Calculations on DyNiGa2 (Cmcm) with DFT (r2SCAN) yield a Ga NQCC (absolute value) of 26.9 MHz and a highest-frequency Ga NQR line of 13.5 MHz.

Calculations on Sr5Si6 (No. 65) with DFT (r2SCAN) yield a stiffness matrix element C44 of 33.0 GPa, a stiffness matrix element C55 of 48.2 GPa and a stiffness matrix element C66 of 29.9 GPa.